Q: What does r2SCAN+rVV10//rev-vdW-DF2 give for AlH₂(acac)* → AlH₂* + acac* on Ru(0001) (acac: acetylacetonate) (remark: this method puts whole depositions too far uphill)?
A: The surface reaction energy ΔE, each adsorbate in its own cell is 1.11 eV.

Q: What does optB88-vdW//rev-vdW-DF2 give for the reaction AlHF* → AlF* + H* on Mo(110) (remark: this method puts whole depositions too far uphill)?
A: The surface reaction energy ΔE, each adsorbate in its own cell is -0.31 eV.